Calculated properties

compound & symmetry & case & method & remark & result \\
\hline
amorphous In-Ga mixed oxide with a molar In-to-Ga ratio of 1:2 & - & 14 non-hydroxyl O atoms (those within 4 Å of the defect) at interstitial H (charge -1; as a hydroxyl; nearest metals In at 2.5 Å, In at 2.5 Å, In at 2.5 Å, Ga at 2.9 Å and Ga at 3.1 Å) & r2SCAN meta-GGA & not checked against measurements; a learned potential made the glass; metals trap two of the electrons, and in HSE06 such forms are almost never as stable as charge +1; includes a lasting rearrangement of the glass; without the cell's charged background, about 0.2 eV higher per unit of positive charge & mean O 1s binding energy shift in the initial-state approximation, relative to the same atoms without the defect 0.13 eV \\
amorphous In-Zn mixed oxide with a molar In-to-Zn ratio of 1:5 & - & Zn atom (bonded to 5 O; 3.83 Å from the defect) at an O vacancy (charge +2; the missing O was bonded to 4 Zn; nearest metals Zn at 2.1 Å, Zn at 2.4 Å, Zn at 2.5 Å, Zn at 3.1 Å and Zn at 3.2 Å) & HSE06 on r2SCAN geometries & such values missed their lab check; a learned potential made the glass; includes a lasting rearrangement of the glass & C_Q(⁶⁷Zn) 16.8 MHz \\
hafnium adatom on platinum (111) & - & - & RPBE & the same calculation in r2SCAN+rVV10 missed its lab check on metal adatoms & adatom binding energy relative to the free atom (negative = bound) -7.468 eV \\
β-gallium sesquioxide & - & Zn-N pair (Zn(Ga)–N(O)), charge 0, on the O site with 3 Ga at 1.84 to 1.94 Å and the Ga site with 4 O at 1.84 to 1.87 Å, atom: Zn with 3 O at 1.90 to 1.97 Å and 1 N at 2.00 Å, part of the defect & r2SCAN meta-GGA & - & net Bader charge on Zn in the ground state 1.27 e \\
periodic bulk crystal of LaCl3 & P63/m & etch reaction LaCl3(s) + 3 Htfac(g) → La(tfac)3(g) + 3 HCl(g) (tfac = trifluoroacetylacetonate) & rev-vdW-DF2//r2SCAN+rVV10 & only r2SCAN+rVV10 has a lab check's verdict & overall reaction energy, normalized per atom removed 2.20 eV \\
an O vacancy in amorphous In-Mg-Zn oxide (In:Mg:Zn = 3:1:2) & - & mean over sites & HISS + transition-state theory with r2SCAN prefactors & a learned potential made the glass; not checked against measurements & base-10 logarithm of the transition-state-theory rate (per second) for the lowest-barrier vacancy hop, q = +2, 100 °C 2.2; base-10 logarithm of the transition-state-theory rate (per second) for the lowest-barrier vacancy hop, q = +2, 250 °C 5.3; base-10 logarithm of the transition-state-theory rate (per second) for the lowest-barrier vacancy hop, q = +2, 400 °C 7.0 \\
pristine W(110) slab & - & band of the W-C stretch of CH bonded to two C and W (mixed with the symmetric W-C stretch of CH bonded to two C and two W; C-C stretch of CH bonded to two C and W; the lower in wavenumber of 2 such; one mode per cell) at the reacting site after the step RuCp2 → Ru(C5H5)* + C5H5*, 1.1 nm² cell & rev-vdW-DF2 & the product may have lower forms & mean bond distance of the stretching bonds 2.161 Å \\
LaF3(0001) & - & ligand transfer F* + AlCl2(CH3) → Cl* + AlFCl(CH3), which hands Cl to a top La atom (originally bonded to 9 F), 1.33 nm² cell & HSE06-D3(BJ)//r2SCAN+rVV10 & not checked against measurements; other bonds change too & net reaction energy including product desorption, relative to the separated reactants -0.41 eV; reaction energy to the adsorbed products, referenced to the separated reactants, excluding desorption -2.90 eV; energy of the desorbed gaseous product relative to its adsorbed state 2.49 eV \\
wurtzite AlN with Ga on 4.17% of the cation sites and Gd on 4.17% of the cation sites & - & stress-free, one quasi-random Al44Ga2Gd2N48 cell & r2SCAN meta-GGA & not checked against measurements & a-axis lattice parameter 3.142 Å; c-axis lattice parameter 5.026 Å \\
In2O3 (Ia-3) with Sb on 1.56% of the In sites (4.8×10²⁰ cm⁻³) & - & periodic array of neutral dopants, site beside 6 O, at the undoped r2SCAN lattice, no spin-orbit coupling & LAK on r2SCAN geometries & not checked against measurements; the Fermi level is uncertain & EF − E_CBM 1.152 eV \\
gaseous InH(NEt2) & - & name: (diethylamido)hydridoindium & binary-encounter-Bethe (BEB) theory on G0W0 levels//ωB97X-D3(BJ) & not checked against measurements & total electron-impact ionization cross section Q_ion(8 eV) 0.0872 Å²; total electron-impact ionization cross section Q_ion(10 eV) 0.807 Å²; total electron-impact ionization cross section Q_ion(12 eV) 1.65 Å²; total electron-impact ionization cross section Q_ion(15 eV) 3.79 Å²; total electron-impact ionization cross section Q_ion(20 eV) 8.04 Å²; total electron-impact ionization cross section Q_ion(30 eV) 14.0 Å² \\
SiO2/Si(001) stack stretched biaxially by 1.5% & - & Si atom (bonded to 3 Si at 2.36 to 2.40 Å; 2.1 Å from the defect's centre; 3.4 Å into the Si from the interface) at a Si vacancy (charge 0; 2.1 Å into the Si from the interface) in a stack & HSE06 ΔSCF & atoms' shifts narrowly missed their lab check; one small model of the interface; atoms move off their sites; the frozen core made Si's shifts 12% too large in test molecules & binding-energy shift of the Si 2p photoemission line from its mean position in the defect-free Si interior -0.41 eV \\
Mg3Pt & P6_3cm & r2SCAN structure & PBEsol + Boltzmann transport with a constant relaxation time & the same calculation in r2SCAN missed its lab check on Hall coefficients for a constant mean free path; may not be converged & ordinary low-field Hall coefficient RH for B ∥ a at 295 K (negative for electrons) 3.20 ×10⁻¹⁰ m³/C; 295 K low-field ordinary Hall coefficient (B along c, electrons negative, holes positive) 0.805 ×10⁻¹⁰ m³/C; direction-averaged initial slope dρ_H/dB of the ordinary Hall resistivity at 295 K (negative if electron-like) 2.40 ×10⁻¹⁰ m³/C \\
MgO & Fm-3m & Ag on Mg's site, charge +1, spin 1, about Oh symmetry, nucleus: O with 5 Mg at 2.11 to 2.13 Å and 1 Ag at 2.15 Å, 2.15 Å from the atom with the most spin, mean of 6 alike & r2SCAN on HSE06 geometries & - & quadrupolar coupling constant χ of oxygen-17 -4.50 MHz; spin density integrated over the atom's Voronoi cell 0.188 electrons \\
gaseous MoCl4(thf) & - & name: tetrachloro(tetrahydrofuran)molybdenum & ωB97M-V//ωB97X-D3(BJ) & not checked against measurements & adiabatic ionization energy 8.21 eV \\
bare α-Al2O3(0001) & - & recoil ejection of O from the surface, kick 50° from the outward normal at a random open azimuth to the O atom, which has 3 O-Al bonds to the surface and lies 0.14 Å below the highest atom, 1.37 nm² cell at 0 K & r2SCAN meta-GGA & - & mean O–Al anchoring bond length, pre-kick 1.79 Å; Bader charge on the kicked O atom before the kick -1.64 e; pre-recoil average Bader net charge of the aluminum atoms bonded to it 2.49 e \\
polar orthorhombic (Pca21) Hf0.5Zr0.5O2 with Si on 3.12% of the cation sites and Ce on 3.12% of the cation sites & - & stress-free, one quasi-random Hf15Zr15SiCeO64 cell & r2SCAN meta-GGA & - & mean static dielectric constant at fixed strain 24.4; static dielectric constant along the long a axis at fixed strain 21.2; static relative permittivity εr along the b axis at constant strain 25.8; ε33^S (static, polar axis c) 26.2 \\
cleavage of the Sc–O bond by HF in water for the ScCl2(H2O)-OSc(OH)2(H2O) cluster model of Sc2O3 & - & 3 further explicit waters, etchant at 1 mol/L, a path on which the metal first binds the new group & r2SCAN-D4/SMD//B3LYP-D4 & this method missed its lab check; the change with temperature is unreliable; the metal has fewer neighbors than in many solids, so may react far more easily than its film; the metal may hold too few waters; ωB97M-V's barriers on metals are below measured ones; forms with a further bridge, which can be much lower, were left out & decadic logarithm of the Eyring–Polanyi rate per bond in s⁻¹ at 80 °C with etchant at 1 mol dm⁻³ 5.6 \\
isolated Lu⁰–Re⁰ atom pair & - & lowest electronic state found, head-on collision, by centre-of-mass energy & scalar-relativistic Hartree-Fock & not checked against measurements; lacks spin-orbit coupling, which matters here & classical turning point at 3 eV 2.038 Å; classical turning point at 10 eV 1.729 Å; classical turning point at 30 eV 1.466 Å; classical turning point at 100 eV 1.199 Å \\
cubic yttrium sesquioxide & Ia-3 & vacancy on the Y sublattice (V(Y)), on the Y site with 6 O neighbours at a mean 2.28 Å, net spin 1 μB at charge -2 and 0 μB at charge -3 & DD-r2SCAN & one charge is never the lowest (negative U) & (-2/-3) defect level above the top of the valence band 2.39 eV; (-2/-3) defect level below the bottom of the conduction band 4.43 eV \\
transition state of the gas-phase abstraction ScCp2Cl + SiH3 → ScCp2 + SiH3Cl & - & doublet path & ωB97X-D3(BJ) & - & length of the Sc-Cl bond being cleaved 2.70 Å; Mayer bond order of the breaking Sc–Cl bond 0.45; Si-Cl distance (forming bond) 2.27 Å; Mayer bond order of the forming Si-Cl bond 0.69 \\
O-deficient, Ag-doped monoclinic Hf0.5Zr0.5O2 (P21/c), 6.25% of cation sites holding Ag and 4.69% of O sites empty for charge neutrality & - & stress-free, one quasi-random Hf15Zr15Ag2O61 cell & r2SCAN+rVV10 & - & ⟨Z*⟩ of Ag 1.22 e; ⟨Z*⟩ of Hf 5.13 e; ⟨Z*⟩ of Zr 5.22 e; ⟨Z*⟩ of O -2.59 e \\
Br⁻ coordination to the [ZnBr(H2O)5]⁺ cation in water, giving neutral [ZnBr2(H2O)2] with loss of 3 H2O & - & - & ωB97M-V/SMD//B3LYP-D4 with no outer waters & this method missed its lab check; the method's mean absolute error on like measurements is 9.3 log units & log10 of the association constant at 25 °C 9.1; standard Gibbs energy of reaction (ΔrG°) at 25 °C -52.1 kJ mol⁻¹ \\
H-terminated Si(100)-(2×1) (one H per dimer atom) & - & etch step (*Si)2(*SiH)Si• + SF6(g) → (*Si)2(*SiH)SiF + SF5(g) (the dangling bond taking F from SF6), 1.18 nm² cell & RPBE//r2SCAN+rVV10 & r2SCAN+rVV10 missed its lab check on barriers; semilocal DFT tends to lower or remove radicals' barriers & intrinsic activation barrier (referenced to the adsorbed reactants) -0.03 eV; transition state energy ETS referenced to the free reactants 0.15 eV; reverse barrier height measured from the adsorbed product state 1.85 eV; ΔE_overall (maximum of later-state minus earlier-state energy, incl. desorption) 0.18 eV \\